First-principles data

With DFT (r2SCAN), we obtain for a sheet of HfZrS2Te2 (+1.5% uniaxial strain in its plane, at right angles to a shortest lattice vector, other dimensions held) an energy difference ΔE with respect to the unstrained lattice of 1.821 meV per atom and a uniaxial stress (tension positive) of 0.989 N/m.
With GAM, we obtain for Rb1 Sc2 Te4 Tl1 (P-6m2) (remark: doubtful) a static εr of 28.0.
Calculations on Co1 Ta2 Zn1 (P4/mmm) with DFT (PBEsol) yield a computed energy band gap of 0.00 eV.
Calculations on V2Co3Pt (C2) with PET-OMat-S (machine-learned potential) yield a lowest q = 0 optical phonon frequency ν_opt (minus sign if imaginary) of 85.55 cm-1.
Calculations on Co1 Ga1 Ge1 Sc2 (C2/m) (uniaxial strain ε = -3% along [100]) with DFT (PBEsol) yield a computed energy band gap of 0.00 eV.
With DFT (PBEsol), we obtain for Tl2Cu2ZrSe4 (C2/m) (+0.5% biaxial strain in the (001) plane) an atomic volume of 22.6 Å³/atom.
With DFT (r2SCAN), we obtain for Al5 Fe2 Ta1 Ti1 (Cm) an atomic volume of 14.7 Å³/atom.
Calculations on Cu5 Sn4 (I4/mmm) (lattice fixed to that of Cu5Al4) with DFT (r2SCAN) yield a mean NN distance of 2.445 angstrom and an average of the 12 shortest interatomic distances from the Sn site of 2.701 angstrom.